Calculated properties

crystal, system, theory, remark, quadrupole coupling C_Q of ¹⁷O [MHz]
amorphous InGaZnO4 generated with a cooling rate of 270 K/ps, "O atom (bonded to 1 In and 2 Ga; 3.91 Å from the defect) at an O vacancy holding one H (charge +1; as H on metal; the missing O was bonded to 2 In and 1 Ga; nearest metals Ga at 1.9 Å, In at 2.1 Å, In at 2.5 Å, Ga at 3.5 Å and In at 3.5 Å)", LAK on r2SCAN geometries, such values missed their lab check; a learned potential made the glass, 4.13